First-principles data

interstitial Cu near the interface of amorphous HfO2 on amorphous In3GaZn2O8, 0.5 Å into the amorphous In3GaZn2O8 from interface 2, bonded to 4 O + 1 Zn at charge +3, bonded to 2 O + 1 Zn at charge +1
functional: HSE06
remark: one site in one model; the glass itself may hold the carrier; includes a wider rearrangement of the stack; not converged with the cell's size
transition level above valence band of amorphous In3GaZn2O8 (+3/+2): 0.51 eV
transition level below conduction band of amorphous In3GaZn2O8 (+3/+2): 1.75 eV
transition level above valence band of amorphous HfO2 (+3/+2): 0.49 eV
transition level below conduction band of amorphous HfO2 (+3/+2): 5.06 eV